Computed values

Al4BAs3Sb2 [R3m]
functional: PBEsol
bulk modulus: 66 GPa

BaPdAlIn [R3m]
functional: PBEsol
formation energy: -0.5 eV per atom

ZrZn [P4/mmm]
functional: BEEF-vdW
formation energy: -0.3 eV per atom

SnSi2Ge3 [P3m1], ε_biax = -1.5% in the (0001) plane
functional: r2SCAN
volume: 23 Å³ per atom

HfVSi2O7 [C2], at 1.5 GPa
functional: HSE06
lowest optical phonon at the zone centre (negative if imaginary): 141.4 cm⁻¹

MgPb2S2Se [Immm]
functional: r2SCAN
hole mass (harmonic mean over directions): 0.254 m_e

Nb3CuAu2Zn6 [Cmmm], -3.6% uniaxial strain along [010]
functional: optB88-vdW
density of states within about 0.4 eV of the Fermi level: 0.420 states/eV per atom

Au3B2 [R-3c]
functional: PBEsol
density: 15.28 g/cm³
mean distance to the nearest neighbour: 2.044 Å
lattice constant a: 5.736 Å
lattice constant c: 14.02 Å
mean distance from the Au site to its 4 nearest neighbours: 2.385 Å